| Formula | Space group | Method | E_f [eV per atom] |
|---|---|---|---|
| H8As2ClF | F-43m | r2SCAN | -0.20 |